DD-r2SCANH predicts that an antimony-on-selenium substitution (Sb$_{\mathrm{Se}}$) (site 3 of 3) in monoclinic ordered SrS$_{0.25}$Se$_{0.75}$ in No. 13 (substitution level 1/12) (remark: doubtful) has a theoretical widest gap near the Fermi level of 1.471 eV. DD-r2SCANH gives a carbon-on-nitrogen substitution (C$_{\mathrm{N}}$) (next to 1 In, 3 Sc and 2 Y) in orthorhombic In$_3$Sc$_3$Y$_2$N$_8$ in No. 35 (substitution level 1/16) (remark: doubtful) a theoretical widest gap near the Fermi level of 1.308 eV. PBE0 gives a lead-on-silicon substitution (Pb$_{\mathrm{Si}}$) in α-cristobalite SiO$_2$ (substitution level 1/8) (remark: doubtful) a theoretical widest gap near the Fermi level of 5.093 eV. Measurements on undoped SiO2 (phase not stated) find a band gap of 9.0 eV (300 K). PBEsol predicts that a titanium-on-scandium substitution (Ti$_{\mathrm{Sc}}$) in rhombohedral ScCsS$_2$ in No. 166 (substitution level 1/7) has a theoretical widest gap near the Fermi level of 1.231 eV and a theoretical gap between filled and empty levels of 0.000 eV.